Computed values

bare Ru(0001) surface, reaction Hf(NMe2)4 → Hf(NMe2)3* + NMe2* (Hf(NMe2)4 = tetrakis(dimethylamido)hafnium) at a full inhibitor layer of ethanethiol (bound by EtSH → C2H5S* + ½ H2; 6.3 per nm²), less one molecule per cell,, 1.57 nm² supercell
functional: optB88-vdW//r²SCAN+rVV10
remark: not checked against measurements; a structure isn't fully relaxed; from a constrained structure, not a true saddle; the inhibitors move aside, over an unknown barrier
transition-state energy relative to the separated reactants: 2.63 eV
energy barrier with respect to the adsorbed state: 3.45 eV
ΔETS = ETS(with inhibitor) − ETS(without inhibitor), best site on each surface: 5.19 eV

amorphous Al2O3 with 7.2 OH/nm², reaction [CH3S]* + MoO2Cl2 → Cl* + [CH3S]MoO2Cl at a full inhibitor layer of methanethiol (bound by MeSH + OH* → CH3S* + H2O; 4.5 per nm²), 1.11 nm² supercell
functional: HSE06-D3(BJ)//r²SCAN+rVV10
remark: not checked against measurements; an unconfirmed saddle; one patch of a glass that a learned potential made; the slab has a lower form
transition-state energy relative to the separated reactants: -0.47 eV
energy barrier with respect to the adsorbed state: 0.93 eV

amorphous SiO2 with 4.1 OH per nm², reaction [C2H3O2]* + HfCp(NMe2)3 → NMe2* + [C2H3O2]Hf(C5H5)(NMe2)2 (HfCp(NMe2)3 = (cyclopentadienyl)tris(dimethylamido)hafnium) at a full inhibitor layer of acetic acid (bound by AcOH + OH* → C2H3O2* + H2O; 3.4 per nm²), 1.45 nm² cell
functional: HSE06-D3(BJ)//r²SCAN+rVV10
remark: not checked against measurements; an unconfirmed saddle; one patch of a glass that a learned potential made; the slab has a lower form
transition-state energy relative to the separated reactants: 0.28 eV
energy barrier with respect to the adsorbed state: 1.10 eV

amorphous Si3N4 with 4.3 NH2 and 4.3 NH per 100 Å² of surface, reaction [C4H7O2]* + Ru(tmm)(CO)3 → [C4H7O2]Ru(tmm)(CO)2* + CO (Ru(tmm)(CO)3 = tricarbonyl(trimethylenemethane)ruthenium) at a full inhibitor layer of butanoic acid (bound by nPrCOOH + NH2* → C4H7O2* + NH3; 4.3 per nm²), less one molecule per cell,, 1.16 nm² supercell
functional: HSE06-D3(BJ)//r²SCAN+rVV10
remark: not checked against measurements; an unconfirmed saddle; its edge-sharing tetrahedra may be unusually reactive; one patch of a glass that a learned potential made; the slab has a lower form
transition-state energy relative to the separated reactants: 1.63 eV
energy barrier with respect to the adsorbed state: 2.24 eV